First-principles data

EuHgPb (space group P6₃mc, no. 186), (101̄0) surface, 4.3 Å thick film by PBEsol+SOC (remark: doubtful: the average over energy may be far from the value at the Fermi level itself, and can even change the other way) → average DOS within approximately ±0.2 eV of the Fermi level 1.494 states/eV per atom
La₃Pd₂Sn₄ (space group C2/m, no. 12), (010) surface, 9.4 Å thick film by r2SCAN+SOC → average DOS within approximately ±0.2 eV of the Fermi level 0.574 states/eV per atom
Sc2CoSi2 (space group C2/m), (010) surface, 7.8 Å film by DFT (PBEsol) → average DOS within approximately ±0.2 eV of the Fermi level 0.958 states/eV per atom
V₅Se₂S₂ (space group C2/m, no. 12), (001) surface, 19.3 Å thick film by DFT-LDA → average DOS within approximately ±0.2 eV of the Fermi level 0.849 states/eV per atom
L21 Ni₂CuSb, (110) surface, 10.4 Å thick film by DFT-LDA → average DOS within approximately ±0.2 eV of the Fermi level 0.616 states/eV per atom
CaAlSi (space group I4₁md, no. 109), (100) surface, 8.4 Å thick film by DFT-LDA → average DOS within approximately ±0.2 eV of the Fermi level 0.522 states/eV per atom
CaAuAl (space group P4/nmm), (100) surface, 15.0 Å film by MS-B86bl (remark: doubtful) → average DOS within approximately ±0.2 eV of the Fermi level 0.578 states/eV per atom
ScZrBi, (001) slab, roughly 8 angstroms thick, using the ordered phase's crystallographic axes, outermost scandium atoms replaced by lutetium by DFT (PBEsol) → average DOS within approximately ±0.2 eV of the Fermi level 0.798 states/eV per atom